First-principles data

When C bound to the Si vacancy in tungsten disilicide (I4/mmm, no. 139) (1 Si and 4 W around the carbon atom) is calculated with r2SCAN, the net Bader charge of carbon is -1.29 e and the Bader atomic volume of carbon is 11.4 Å3. When a C atom (in CH4InO; bonded to 3 H and In) of the adsorbed product of the step O-InMe2* + H2O → O-InMe(OH)* + CH4 (earlier: InMe3 binds at O-H and loses Me as CH4) on hydroxylated bixbyite In2O3(111) substrate with 3.4 × 10¹⁴ bridging OH groups/cm² (adsorbate coverage of 0.56 per nm²) is calculated with r2SCAN on r2SCAN+rVV10 geometries (remark: the product may have lower forms), the ground-state partial charge on C from Bader analysis is -0.36 e, the atoms-in-molecules (AIM) charge on C with the core vacancy present and its charge counted is -1.19 e and the ΔN_Bader of the adsorbate (core-hole state minus ground state, overestimates charge transfer) is 0.20.